At the r2SCAN level, N4 Nd1 Ta2 (Cmcm, #63) shows an incompressibility of 261 GPa.
At the PBEsol level, Pt2 Sr3 Zn1 (Pnma, #62) shows an incompressibility of 44 GPa.
According to r²SCAN+rVV10, Cs2MgSnTe4 (I-42m) has an incompressibility of 19 GPa.
According to r²SCAN+rVV10, Mo1 Ta1 W1 (Fmm2, #42) has an incompressibility of 270 GPa.
According to r2SCAN, Ni1 Si3 Th2 (Fmmm, #69) has an incompressibility of 131 GPa.
According to r²SCAN+rVV10, ordered Ta1.5Nb0.5Se (P4mm, #99) has an incompressibility of 86 GPa.
According to r2SCAN, Ga1 Ge5 Mn6 Zr1 (P-6m2, #187) has an incompressibility of 141 GPa.
According to r2SCAN, C6 Nb1 Ta5 (C2/m, #12) has an incompressibility of 335 GPa.
At the r2SCAN level, gamma2-Cr5Al8 shows an incompressibility of 92 GPa.
According to r2SCAN, Al31 Nb1 O48 (R3, #146) has an incompressibility of 252 GPa.
According to r2SCAN, Al3 Ni1 Y1 (Pnma, #62) has an incompressibility of 101 GPa.
According to r²SCAN+rVV10, Cu2 Ge1 S1 Te2 (Cc, #9) has an incompressibility of 63 GPa.
At the r2SCAN level, layered lithium niobite shows an incompressibility of 167 GPa.
At the r²SCAN+rVV10 level, Ga2 Sc7 Te2 (Imm2, #44) shows an incompressibility of 74 GPa.
At the r²SCAN+U level, GeVO4 (Cmmm) shows an incompressibility of 262 GPa.
According to r2SCAN, Co1 Si3 Zr1 (Cmmm, #65) has an incompressibility of 163 GPa.